{"compound": "CoSi", "space_group": "P213", "system": "N trapped at a vacancy of Co", "method": "RPBE on rescaled r2SCAN geometries", "remark": "not checked against measurements", "log10 of the vacancy concentration per host atom required to trap 50% of the N at 100 °C": -10.5, "log10 of the vacancy concentration per host atom required to trap 50% of the N at 400 °C": -6.0, "log10 of the vacancy concentration per host atom required to trap 50% of the N at 800 °C": -3.9}
{"compound": "germanium vacancy close to the interface between SiO2 and Si0.5Ge0.5(001) strained to the Si lattice constant", "system": "3.7 Å into the Si0.5Ge0.5 from interface 1, at a site bonded to 1 Ge + 3 Si", "method": "HSE06", "remark": "one site in one model", "net magnetic moment (spin only) in charge state 0 [Bohr magnetons]": 0.00, "minimum silicon–silicon separation across the vacancy in the 0 charge state [Å]": 2.61}
{"compound": "a 2-atom Pt cluster on bare RuAl(110)", "system": "lowest form found, unreacted with the surface", "method": "PBEsol", "remark": "the same calculation in r2SCAN+rVV10 missed its lab check; the program warned about an electronic state", "average binding energy per atom of the supported cluster, free-atom reference (positive = bound) [eV]": 6.12}
{"compound": "aqueous cleavage of the Si-O bond of Si(CH=CH2)(CH3)2-OSiH3 (a cluster model of a silylated oxide or low-k film) by water (helped by H3PO4)", "system": "3 further explicit waters, etchant at 1 mol/L, associative path", "method": "LC-ωPBE-D3(BJ)/SMD//B3LYP-D4", "remark": "this method missed its lab check", "Gibbs energy of activation at 25 °C taken as the largest increase from the reactants or any preceding minimum [kJ mol⁻¹]": 101.0, "decadic logarithm of the Eyring–Polanyi rate per bond in s⁻¹ at 25 °C with etchant at 1 mol dm⁻³": -4.9}
{"compound": "reaction 1/2 [ScCl3]2(g) + 5/4 SiH3Cl(g) → ScSi(s) + 1/4 SiHCl3(g) + 7/2 HCl(g)", "method": "CCSD(T) with measured sublimation enthalpies and rev-vdW-DF2's formation energy of the solid", "ΔrH(298 K) [eV]": 3.72}
{"compound": "short-circuited ZrN(111)/Zn0.67Mg0.33O(0001)/ZrN(111) capacitor with a wurtzite film and Zr-terminated electrodes", "system": "8 cation planes thick, ordered alloy with zigzag chains of the rarer cation, rock-salt ZrN strained to fit the film, single domain, at the interface that the polarization points away from", "method": "r2SCAN+rVV10", "remark": "not checked against measurements; an interface reacted", "areal density of contacts between oxygen in the film and zirconium in the electrode [per nm²]": 33.0, "d_min(O_film–Zr_electrode) [Å]": 2.13, "mean contact distance d(O_film–Zr_electrode) [Å]": 2.17, "areal density of contacts between magnesium in the film and zirconium in the electrode [per nm²]": 7.3, "d_min(Mg_film–Zr_electrode) [Å]": 3.61, "mean contact distance d(Mg_film–Zr_electrode) [Å]": 3.61}
{"compound": "orthorhombic MoN", "space_group": "Pnma", "system": "one Cl atom captured by the N monovacancy, Cl next to 6 Mo and 7 N, including the vacancy's formation, Cl taken from HCl with release of H2, removed N referred to the pure element", "method": "RPBE on rescaled r2SCAN geometries", "remark": "not checked against measurements; the defect's cell may have distorted, which slightly raises its energy", "heat of solution without zero-point correction [eV]": 4.72, "solution energy including r2SCAN zero-point energy [eV]": 4.75}
{"compound": "amorphous Ga-Zn oxide (Ga:Zn = 1:5)", "system": "O atom (of a hydroxyl; neighbours Zn at 1.97 Å (which has 4 O), Zn at 1.98 Å (4 O), Zn at 2.46 Å (5 O); H at 0.971 Å; 0.97 Å from the defect) at interstitial H (charge +1; as a hydroxyl; nearest metals Zn at 2.3 Å, Zn at 2.3 Å, Zn at 2.5 Å, Zn at 2.6 Å and Zn at 2.6 Å)", "method": "r2SCAN ΔSCF", "remark": "a learned potential made the glass; without the cell's charged background, about 0.2 eV higher per unit of positive charge", "O 1s core-level binding energy shift relative to the O average in the defect-free film [eV]": 1.13}
{"compound": "adsorbate-free GaAs(111)A in its (2×2) phase", "system": "reaction GaCl3(g) → GaCl2* + Cl* (dissociative adsorption; GaCl2 goes to the As atom and Cl to the Ga atom) at two bonded surface atoms (bare Ga and bare As), 1.66 nm² cell", "method": "r2SCAN+rVV10", "remark": "not checked against measurements; other bonds change too", "reaction energy relative to the separated reactants [eV]": -2.50}
{"compound": "bare cubic TaN(100), distorted", "system": "N atom (bonded to 2 C and Hf, and to Ta of the surface; N-C 1.47 Å, N-Hf 2.29 Å, N-surface Ta 2.30 Å; one of 2 alike) of intact adsorbed Hf(NMe2)4, coverage 0.65 per nm²", "method": "r2SCAN ΔSCF on r2SCAN+rVV10 geometries", "remark": "its lab check passed, but had no case like this; the thin slab distorts; the surface is metastable, as it has a lower form; the slab is probably too thin, so it may be 0.4 eV off; the hole is probably overscreened in this small cell", "binding energy of the N 1s photoemission line (zero at the Fermi level, calibrated using one measured line) [eV]": 399.24, "ΔBE(N 1s) vs. the substrate peak [eV]": 0.82, "screening component of the substrate-referenced nitrogen 1s binding-energy shift [eV]": 1.30}
{"compound": "α-Al2O3", "system": "complex of a Ge dopant on an Al site and a Ca dopant on an Al site (Ge(Al)–Ca(Al)), charge +1, spin 1/2, about C1 symmetry, nucleus: O with 3 Al at 1.86 to 1.94 Å, 1 O at 2.12 Å and 1 Ca at 2.14 Å, 2.12 Å from the atom with the most spin", "method": "DD-PBE0 on HSE06 geometries", "Fermi contact hyperfine coupling a_iso of ¹⁷O [MHz]": -76.5, "anisotropic part b of the ¹⁷O hyperfine interaction (A∥ = a_iso + 2b) [MHz]": -73.2, "¹⁷O quadrupole coupling constant [MHz]": -6.82, "site spin magnetisation (Voronoi-cell integration) [electrons]": 0.434}
{"compound": "an extra S atom in amorphous TaN", "system": "mean over cells, most stable site half filled in equilibrium with ideal triplet S2 gas", "method": "PBEsol on rescaled r2SCAN geometries", "remark": "not checked against measurements; the glass itself settled at a site, which makes this unsure; a most stable site has a host atom moved to another place, and a lower one may have been missed; a cell of the glass isn't fully settled; a learned potential made the glass", "base-10 logarithm of the gas pressure in bar at 25 °C": -64.8, "base-10 logarithm of the gas pressure in bar at 100 °C": -49.7, "base-10 logarithm of the gas pressure in bar at 400 °C": -23.2}
{"compound": "Cl-terminated Si(100)-(2×1) (one Cl per dimer atom)", "system": "Ti atom (in C4H12O4Ti; bonded to 4 O, and to Cl of the surface) of reacted Ti(OMe)4 (turned into C4H12ClO4Ti (with Cl from the slab, on Si)), coverage 0.85 per nm²", "method": "HSE06 ΔSCF on r2SCAN+rVV10 geometries", "remark": "not checked against measurements; other products may be lower; less sure, as electrons probably drifted into a level that the hole pulls down; less sure for a transition metal in a compound", "core-level Ti 2p3/2 binding-energy shift (relative to Ti bonded to 4 O in gaseous Ti(OMe)4) [eV]": 0.07}
{"compound": "the reaction Cu(Cp)* + O* → Cu(cyclo[CCHCHCHCH])* + OH* on Cu(111)", "method": "harmonic transition-state theory on r2SCAN+rVV10//rev-vdW-DF2", "remark": "the same calculation in rev-vdW-DF2 missed its lab check on barriers; an adsorbate's ring lies on the surface, and has nearly left its metal", "common logarithm of the rate constant of the back reaction in s⁻¹ per site, at 300 °C and unit coverages": 4.6}
{"compound": "an α-In2Se3-type monolayer of In2SeTe2 (Se-In-Te-In-Te from the bottom)", "system": "the polar form is the one with its fourfold metal below, uniform polarization reversal at fixed lattice, starting with the fourfold metal below and sixfold above, s is the path length over all atoms", "method": "r2SCAN+rVV10", "remark": "not checked against measurements; rough, as the gap is nearly or fully closed", "vacuum-to-vacuum electrostatic potential step (top minus bottom, s = 2.87 Å) [V]": 0.43, "vacuum-to-vacuum electrostatic potential step (top minus bottom, s = 3.31 Å) [V]": 0.83, "vacuum-to-vacuum electrostatic potential step (top minus bottom, s = 3.75 Å) [V]": 1.06, "vacuum-to-vacuum electrostatic potential step (top minus bottom, s = 4.04 Å) [V]": 1.17, "vacuum-to-vacuum electrostatic potential step (top minus bottom, s = 4.45 Å) [V]": 1.28, "vacuum-to-vacuum electrostatic potential step (top minus bottom, s = 4.86 Å) [V]": 1.34}
{"compound": "fluorinated monoclinic HfO2(001), with 7.6 bridging F per nm²", "system": "C atom (bonded to 3 H and C; one of 2 alike) of intact adsorbed acetylacetone (enol), coverage 0.95 per nm²", "method": "r2SCAN ΔSCF on r2SCAN+rVV10 geometries", "remark": "not checked against measurements; one of several forms of this termination; the surface is metastable, as it has a lower form", "ΔBE(C 1s) relative to the C bonded to 3 H and C in gaseous acacH, average of 2 such atoms [eV]": 0.14, "initial-state part of the C 1s shift (relative to C bonded to 3 H and C in gaseous Hacac, a mean over 2 such atoms) [eV]": 1.20, "final-state (screening) part of the C 1s shift (relative to C bonded to 3 H and C in gaseous Hacac, a mean over 2 such atoms) [eV]": -1.06}
{"compound": "hydroxylated β-Ga2O3(010) at a terminal OH coverage of 5.8 nm⁻² and a bridging OH coverage of 5.8 nm⁻²", "system": "Cl atom (bonded to Ga of the surface; accepting 3 H bonds from O) of reacted SiMe3Cl (split into C3H9Si (on O) and Cl (on Ga)), coverage 0.73 per nm²", "method": "r2SCAN on r2SCAN+rVV10 geometries", "remark": "other products may be lower", "ground-state Bader charge of Cl [e]": -0.71, "Bader charge on Cl in the core-hole state, including the charge of the hole [e]": 0.02, "adsorbate's uptake of Bader electrons in response to core ionisation (overstates the charge transfer)": 0.23}
{"compound": "the aqueous cleavage of the Si-Si bond of SiF3-Si(SiH3)2GeH3 (a cluster model of SiGe) by HF2⁻", "system": "3 further explicit waters, etchant at 1 mol/L, associative path", "method": "PBE0-D3(BJ)/SMD//B3LYP-D4", "remark": "this method missed its lab check; the change with temperature is unreliable", "decadic logarithm of the Eyring–Polanyi rate per bond in s⁻¹ at 80 °C with etchant at 1 mol dm⁻³": 6.7}
{"compound": "bare wurtzite ZnO(10-10)", "system": "ordered monolayer of the amine C4H11N (R-NH2 → RNH2*, R = butyl), 4.47 molecules per nm², 3 per cell", "method": "rev-vdW-DF2", "remark": "this kind of calculation missed its lab check; such tilts were far too large", "mean tilt angle θ of the tails relative to the surface normal [deg]": 49.3}
{"compound": "third transition state in the aqueous cleavage of the Si-O bond of Si(OH)3-OH by H2PO4⁻", "system": "3 further explicit waters, etchant at 1 mol/L, associative path; at this point: Si-O breaks", "method": "ωB97M-V/SMD//B3LYP-D4", "Wiberg bond index of the Si–O bond to the leaving group": 0.23, "IAO atomic charge at the Si centre [e]": 1.90, "IAO-derived partial atomic charge on the O being displaced [e]": -0.73}
{"compound": "thermal ALD MoSi2 from MoCl4 + SiHCl3 + H2 (in that order) on Mo/Si-terminated tetragonal MoSi2(110)", "system": "doses: 10 Pa for 2 s then 100 Pa for 10 s then 100 Pa for 10 s, with 5 s purges", "method": "a mean-field microkinetic model on RPBE//rev-vdW-DF2 (worse than guessing on published processes)", "remark": "this model missed its lab check; some by-products' volatility is assumed; self-limited growth; the amount may depend on the film's assumed reach", "net Mo loading per cycle at T = 300 °C [atoms/nm²]": 6.2, "net Si loading per cycle at T = 300 °C [atoms/nm²]": 12, "net Mo loading per cycle at T = 400 °C [atoms/nm²]": 6.8, "net Si loading per cycle at T = 400 °C [atoms/nm²]": 14}
{"compound": "interstitially incorporated H close to where the HfO2/SiO2 stack meets a strained Si0.5Ge0.5(001) layer pseudomorphic to Si", "system": "1.3 Å into the amorphous SiO2 from interface 1, the upper (001) face of Si0.5Ge0.5 against SiO2, bonded to 1 Si at charge +1, bonded to 1 Si at charge -1", "method": "HSE06", "remark": "one site in one model; one charge is only metastable; its rebonding leaves an atom further out short of a bond; not converged with the cell's size; this method missed its lab check; includes rebonding", "offset ΔQ of the potential energy minima in the configuration coordinate diagram, +1/-1 [amu^½ Å]": 18.7}
{"compound": "Ni monomer on monolayer MoTe2", "method": "rev-vdW-DF2", "remark": "the same calculation in r2SCAN+rVV10 missed its lab check on metal adatoms; the adatom is metastable, as it's lower once it enters or rearranges the surface; the program warned about an electronic state", "adatom adsorption energy, E_ads = E(slab+atom) − E(slab) − E(atom) [eV]": -3.098}
{"compound": "adsorbate-free Ru(0001)", "system": "C atom (bonded to 3 H and C; C-C 1.50 Å; one of 2 alike) of intact adsorbed (3-aminopropyl)triethoxysilane, coverage 0.63 per nm²", "method": "RPBE ΔSCF on r2SCAN+rVV10 geometries", "remark": "its lab check passed, but had no case like this", "binding energy of the C 1s photoemission line (zero at the Fermi level, calibrated using one measured line) [eV]": 285.09}
{"compound": "cubic CaF2", "space_group": "Fm-3m", "system": "diffusion of the Cd(Ca)-v(Ca) complex, path: the lowest for long-range travel, charge -2", "method": "PBEsol", "remark": "not checked against measurements", "migration barrier [eV]": 1.99}
{"compound": "amorphous InGaZnO4 with a low mass density of 5.53 g cm⁻³", "system": "O atom (bonded to 1 In, 2 Ga and 1 Zn; 2.65 Å from the defect) at an O vacancy (charge 0; the missing O was bonded to 2 In and 2 Ga; nearest metals Ga at 1.8 Å, In at 1.9 Å, Ga at 2.4 Å, In at 2.6 Å and Ga at 3.4 Å)", "method": "LAK on r2SCAN geometries", "remark": "such values missed their lab check; a learned potential made the glass", "¹⁷O quadrupolar coupling constant C_Q [MHz]": 2.81}
{"compound": "In-Ga-Zn oxide (amorphous, 1:3:2 metal atomic ratio)", "system": "O atom (bonded to 2 Ga and 1 Zn; 2.61 Å from the defect) at interstitial H (charge -1; as H on metal; nearest metals Ga at 1.8 Å, In at 2.1 Å, Ga at 2.5 Å, Zn at 2.6 Å and Ga at 2.6 Å)", "method": "HSE06 on r2SCAN geometries", "remark": "such values missed their lab check; a learned potential made the glass; usually not the lowest form at this charge", "¹⁷O quadrupolar coupling constant C_Q [MHz]": 6.07}
{"compound": "reaction Hf(CH3)2Cp2* + H* → Hf(CH3)Cp2* + CH4* on Hf/N-terminated HfN(100)", "method": "optB88-vdW//rev-vdW-DF2", "remark": "the same calculation in rev-vdW-DF2 missed its lab check; an adsorbed state has a lower form, perhaps behind a barrier; further bonds break past the saddle", "activation energy relative to the separately adsorbed reactants [eV]": 1.84}
{"compound": "solid Os(tmeda)(acac)2", "system": "molecular crystal, space group P-1, 2 formula units per primitive cell, hypothetical packing copied from the Ru analogue", "method": "r2SCAN-D4//rev-vdW-DF2", "remark": "the same calculation in rev-vdW-DF2 missed its lab check on differences between like compounds", "electronic energy change on sublimation (no vibrational terms) [kJ mol⁻¹]": 124.6, "enthalpy of sublimation at 298 K, estimated as the static sublimation energy minus 2RT [kJ mol⁻¹]": 119.6, "D4 vdW part of the vibrationless sublimation energy [kJ mol⁻¹]": 82.6}
{"compound": "In-Ga-Zn oxide (amorphous, 3:1:2 metal atomic ratio)", "system": "Zn atom (bonded to 4 O; 3.05 Å from the defect) at an O vacancy with one H 4.0 Å away (charge -1; as H on metal; the missing O was bonded to 2 In and 2 Zn; the metals nearest to the vacant site are In at 1.3 Å, In at 1.7 Å, In at 2.8 Å, Zn at 3.8 Å and Ga at 3.8 Å)", "method": "r2SCAN", "remark": "such values missed their lab check; a learned potential made the glass; metals trap two of the electrons, and in HSE06 such forms are almost never as stable as charge +1", "⁶⁷Zn NQCC (C_Q) [MHz]": 15.9, "quadrupolar asymmetry parameter ηQ": 0.45}
{"compound": "gaseous MnEt(CO)4", "system": "name: tetracarbonyl(ethyl)manganese", "method": "G0W0@ωB97X-D3(BJ)//ωB97X-D3(BJ)", "remark": "not checked against measurements", "BE of occupied level 13 (levels counted from the highest, degeneracies grouped) [eV]": 16.1, "BE of occupied level 14 (levels counted from the highest, degeneracies grouped) [eV]": 16.2, "BE of occupied level 15 (levels counted from the highest, degeneracies grouped) [eV]": 16.5, "BE of occupied level 16 (levels counted from the highest, degeneracies grouped) [eV]": 16.8, "BE of occupied level 17 (levels counted from the highest, degeneracies grouped) [eV]": 18.6, "BE of occupied level 18 (levels counted from the highest, degeneracies grouped) [eV]": 19.1}
{"compound": "polar o-HfO2 with 6.25% of the cations replaced by Sc and 1.56% of the O sites left vacant as compensation", "system": "(111) film at +1% biaxial strain, one quasi-random Hf30Sc2O63 cell, uniform polarization reversal through the tetragonal structure", "method": "r2SCAN+rVV10", "remark": "this method missed its lab check; the tetragonal structure is distorted; real films switch at far lower fields", "forward-switching intrinsic Ec, from the steepest gradient of the energy–polarization path [MV/cm]": 15.5, "intrinsic switching field from the maximum slope of the energy path, backward [MV/cm]": 14.6}